Simulation summary

rhombohedral CaSc2FeO6 (R-3) / sX-LDA / calculated band-gap energy: 1.22 eV
tetragonal MgAg2SnSe4 (I-42m) / vdW-DF2 / calculated band-gap energy: 0.00 eV